At the rev-vdW-DF2 level, Cl adatom on Rh(111) precovered with 6.0 N atoms per nm² (cell cross-section 1.01 nm^2) (remark: the layer has a lower arrangement that the search missed) shows a nearest-neighbour Cl_ads–Rh_surf distance of 2.41 angstrom.